{"formula": "tetragonal Rb3SiF7", "sg": "P4/mbm, #127", "xc": "r2SCAN meta-GGA", "effective mass of electrons [m_e]": 0.50}